{"compound": "InTaS2", "space_group": "P-6m2", "method": "r2SCAN meta-GGA", "calculated band gap [eV]": 0.0}
{"compound": "SbO(PO4)", "space_group": "C2/c", "method": "HSE06 hybrid DFT", "calculated band gap [eV]": 4.9}